We ran PBEsol on r2SCAN geometries on an extra Rh atom in amorphous Al2O3 (charge +1, mean over cells) (remark: not checked against measurements; a learned potential made the glass; a lower path may be missing) and found that its barrier to migrate 10 Å from its lowest site is 2.69 eV. We ran optB86b-vdW on monolayer GaSe-type AlS on a polar monolayer of CuInP2S6 (√3×√3 on 1×1 cells, rotated by 30°, the polar layer strained to fit, the polar layer's dipole away from GaSe-type AlS, which lies on its side without the Cu) (remark: not checked against measurements) and found that its calculated band gap is 1.43 eV. We ran HSE on a substitutional Re impurity (Re_Si) in diamond cubic Si (charge +1, spin 1, about Td symmetry, nucleus: Si with 4 Si at 2.35 to 2.37 Å, 3.88 Å from the atom with the most spin, mean of 12 alike) (remark: a mean over unlike nuclei or directions; the isotropic part lacks core polarization) and found that its isotropic ²⁹Si hyperfine coupling a is -12.9 MHz and its axial ²⁹Si hyperfine coupling b (A∥ = a + 2b) is -1.62 MHz. We ran harmonic transition-state theory on optB88-vdW//rev-vdW-DF2 on MoO2Br2* → MoO2Br* + Br* on Mo(110) precovered with 14.3 Zn/nm² (surface cell area 1.12 nm²) (remark: the same calculation in rev-vdW-DF2 missed its lab check on clean surfaces' barriers; the barrier may be far too high, as the path may not begin at the reactant's lowest pose; DFT didn't follow the whole path; may be too fast, as any rise to the separated fragments isn't counted) and found that its log10 of the forward rate constant in s⁻¹ (200 °C) is 7.7, its log10 of the forward rate constant in s⁻¹ (300 °C) is 8.6, its log10 of the forward rate constant in s⁻¹ (400 °C) is 9.2 and its log10 of the reaction probability per collision from the gas (300 °C) is 0.0. When a Zn atom (neighbours O at 1.86, 1.92, 2.08 and 2.09 Å; nearest metal Zn at 2.89 Å; 2.42 Å from the defect) at interstitial H (charge +1; as a hydroxyl; nearest metals Zn at 2.4 Å, Zn at 2.4 Å, Zn at 2.4 Å, Ga at 2.4 Å and In at 2.7 Å) in underdense amorphous InGaZnO4 of density 5.53 g/cm³ is calculated with r²SCAN (remark: such values missed their lab check; a learned potential made the glass), the quadrupole coupling C_Q of ⁶⁷Zn is -34.8 MHz and the field-gradient asymmetry η is 0.21. When β-Ga2O3 (space group C2/m) doped with 3.2×10²¹ cm⁻³ F (5.56% substitution on the O sublattice) (ordered array of neutral impurities, 3 nearest-neighbor Ga of which 1 tetrahedral, pure host's r2SCAN lattice, local symmetry Cs, spin-orbit coupling neglected) is calculated with LAK on r2SCAN geometries (remark: not checked against measurements; another form is close in energy, and other methods may prefer it), the Fermi level above the conduction band edge is 1.825 eV. When an Ag interstitial defect (Ag_i) in α-quartz SiO2 [P3_221, trigonal] (charge +2, spin 1/2, about C2 symmetry, nucleus: Si with 4 O at 1.57 to 1.69 Å, 2.88 Å from the atom with the most spin, mean of 2 alike) is calculated with PBEsol on HSE06 geometries (remark: the isotropic part lacks core polarization), the isotropic ²⁹Si hyperfine coupling a is 6.57 MHz and the axial ²⁹Si hyperfine coupling b (A∥ = a + 2b) is 0.33 MHz. When Ag at the (10-12)[1-210] symmetric tilt grain boundary of hcp Ru (Γ = 1/0.69 atoms/nm²) is calculated with GGA-PBEsol (remark: the same calculation in r2SCAN missed its lab check), the segregation energy from a substitutional site in bulk Ru (negative if bound) (most stable site) is -0.59 eV. When an O atom (bonded to 2 In and 1 Ga; 2.80 Å from the defect) at an O vacancy holding one H (charge -1; as H on metal; the missing O was bonded to 1 In and 2 Ga; nearest metals Ga at 1.9 Å, Ga at 2.1 Å, In at 2.2 Å, In at 3.5 Å and Ga at 3.7 Å) in amorphous indium-gallium oxide (1:1 In:Ga) is calculated with r²SCAN (remark: such values missed their lab check; a learned potential made the glass; metals trap two of the electrons, and in HSE06 such forms are almost never as stable as charge +1), the quadrupole coupling C_Q of ¹⁷O is 5.35 MHz and the field-gradient asymmetry η is 0.43. We ran a collision-limit estimate on ωB97M-V//PBE0-D3(BJ) on the gas-phase reaction Zr(OMe)3(OiPr) → Zr(OMe)2(OiPr) + OMe (remark: not checked against measurements) and found that its log10 of an upper bound on the high-pressure rate constant in s⁻¹ (200 °C) is -31.7, its log10 of an upper bound on the high-pressure rate constant in s⁻¹ (300 °C) is -22.7 and its log10 of an upper bound on the high-pressure rate constant in s⁻¹ (400 °C) is -16.3. We ran r2SCAN + harmonic transition-state theory on diffusion of interstitial H in trigonal V2N [P-31m, trigonal] (slowest axis [001], without tunneling correction) (remark: not checked against measurements; reaching this path from the most stable site may cost more) and found that its log10 of the diffusivity in m²/s (100 °C) is -23.9, its log10 of the diffusivity in m²/s (400 °C) is -15.8, its log10 of the diffusivity in m²/s (800 °C) is -12.1, its activation energy of diffusion (Arrhenius slope at 400 °C) is 1.33 eV and its log10 of the diffusion prefactor D0 in m²/s (400 °C) is -5.9. We ran transition-state theory on HSE06-D3(BJ)//r2SCAN+rVV10 with a ωB97M-V cluster correction on the reaction Cl* + H* → HCl(g) (recombinative desorption) at neighbouring atoms of two dimers in one row (Si-Cl and Si-H) on otherwise H-covered Si0.5Ge0.5(001)-2×1, strained to the lattice of Si (−2.0%) (2.36 nm² cell) (remark: r2SCAN+rVV10 missed its lab check on barriers; a lower path may exist; one random arrangement of the alloy; the products lie above the transition state; the saddle may be that of another motion) and found that its log10 of the rate constant of crossing the barrier in s⁻¹ (400 °C) is -11.1, its log10 of the rate constant of crossing the barrier in s⁻¹ (600 °C) is -5.4, its log10 of the rate constant of crossing the barrier in s⁻¹ (800 °C) is -1.9 and its log10 of the rate constant of crossing the barrier in s⁻¹ (1000 °C) is 0.6.